- rutile (TiO2), phosphorus interstitial: r²SCAN with HSE06 band edges (remark: further charges may be stable) ε(5+/4+) − E_v 3.16 eV, E_c − ε(5+/4+) 0.22 eV
- intermetallic NdPtGa(101) surface (Pnma), outermost layer NdPt, subsurface Nd: r2SCAN meta-GGA displacement of surface platinum atoms away from the middle of the slab -0.43 Å, displacement of surface neodymium atoms away from the middle of the slab -0.12 Å
- rutile RuO2, dilute Ir impurity: r2SCAN meta-GGA (remark: it replaces Ru; with a chemical potential of -1.38 eV for the replaced atom) ΔH_sol (elemental solute reference) -0.71 eV
- CsAsSe2 (Pbca), interstitial Cs: r²SCAN+rVV10 with HSE06 band edges (remark: further charges may be stable) ε(+/0) − E_v 1.13 eV, E_c − ε(+/0) 0.87 eV